Simulation summary

Crystal  Symmetry  Case  Functional  Unit-cell parameter a [angstrom]  Length of lattice vector b [angstrom]  c lattice constant [angstrom]  Average bond length at the dopant site (8 nearest neighbors) [angstrom]  Volumetric strain based on volume per atom [%]
RuNiSi2  Pmn2_1, No. 31  Al at the Si position (Al_Si) (site 2 of 2), 6.25% Al substitution  r²SCAN  3.029  5.457  6.201  2.503  0.460